First-principles data

1. bare Cu(110), ordered monolayer of the amine C4H11N (R-NH2 → RNH2*, R = butyl), 3.72 molecules per nm², 1 per cell: r2SCAN+rVV10 on rev-vdW-DF2 geometries (remark: not checked against measurements) work function of the uncoated surface 4.55 eV
2. bare (110) surface of RuAl, ordered monolayer of the thiol C6H6S (R-SH → RS* + ½ H2, R = phenyl), 3.19 molecules per square nanometre, with 2 in the computational cell: rev-vdW-DF2 (remark: not checked against measurements; r2SCAN+rVV10's magnetism here may be an artefact) work function of the uncoated surface 4.95 eV
3. adsorbate-free Al(111) surface, ordered monolayer of the thiol C7H8S (R-SH → RS* + ½ H2, R = benzyl), 3.63 molecules per square nanometre, with 1 in the computational cell: r2SCAN+rVV10 on rev-vdW-DF2 geometries (remark: not checked against measurements) work function of the uncoated surface 4.17 eV
4. adsorbate-free Pt(111) surface, ordered monolayer of the alkyne C6H10 (R-C≡CH → RCC* + ½ H2, R = butyl), 4.28 molecules per square nanometre, with 2 in the computational cell: rev-vdW-DF2 (remark: not checked against measurements) work function of the uncoated surface 5.99 eV
5. adsorbate-free Ti(0001) surface, ordered monolayer of the phosphonic acid C12H27O3P (R-PO(OH)2 → RPO3H* + ½ H2, R = dodecyl), 3.37 molecules per square nanometre, with 1 in the computational cell: optB88-vdW on rev-vdW-DF2 geometries (remark: not checked against measurements; r2SCAN+rVV10's magnetism here may be an artefact; noisy by about 0.05 eV) work function of the uncoated surface 4.58 eV
6. adsorbate-free Ir(111) surface, ordered monolayer of the carboxylic acid C9H18O2 (R-COOH → RCOO* + ½ H2, R = octyl), 5.24 molecules per square nanometre, with 1 in the computational cell: optB88-vdW on rev-vdW-DF2 geometries (remark: not checked against measurements; noisy by about 0.05 eV) work function of the uncoated surface 5.77 eV
7. bare Ta(110), ordered monolayer of the alcohol C10H5F17O (R-OH → RO* + ½ H2, R = 1H,1H,2H,2H-perfluorodecyl), 3.26 molecules per nm², 1 per cell: optB88-vdW on rev-vdW-DF2 geometries (remark: not checked against measurements; noisy by about 0.05 eV) work function of the uncoated surface 4.98 eV
8. adsorbate-free Rh(111) surface, ordered monolayer of the phosphonic acid C12H27O3P (R-PO(OH)2 → RPO3* + H2, R = dodecyl), 3.22 molecules per square nanometre, with 1 in the computational cell: optB88-vdW on rev-vdW-DF2 geometries (remark: not checked against measurements; noisy by about 0.05 eV) work function of the uncoated surface 5.47 eV